Computed values

| crystal | case | functional | remark | Zr 3d5/2 binding energy (referenced to the vacuum level of the adsorbate-free surface, calibrated to one measured line) [eV] |
|---|---|---|---|---|
| ZrO2(-111) (monoclinic, hydroxylated, bridging OH at 4.5 nm⁻²) | surface Zr atom (bonded to 6 O, and to F of the adsorbate; 1.6 Å below the adsorbate-free surface's top heavy atom) beside intact adsorbed CHF3, coverage 0.75 per nm² | r2SCAN ΔSCF on r2SCAN+rVV10 geometries | its lab check passed, but had no case like this; its calibration, in a metal, may not carry over; less sure for a transition metal in a compound | 185.92 |
| amorphous Si3N4 terminated with 4.3 F and 4.3 NH per nm² | Zr atom (bonded to 4 Cl, and to N of the surface) of intact adsorbed ZrCl4, coverage 0.86 per nm² | HSE06 ΔSCF on r2SCAN+rVV10 geometries | its lab check passed, but had no case like this; one small patch, and a learned potential made the glass; the surface is metastable, as it has a lower form; its calibration, in a metal, may not carry over; less sure for a transition metal in a compound | 187.45 |